1. an O vacancy with added F near the interface of amorphous HfO2 on amorphous SiO2 (model 2), 0.3 Å into the amorphous HfO2 from interface 1: DFT-r2SCAN (remark: one site in one model; not checked against measurements) binding energy versus interstitial F 5.5 Å into amorphous SiO2, positive if bound, n-type limit with E_F at the a-HfO2 CBM -0.43 eV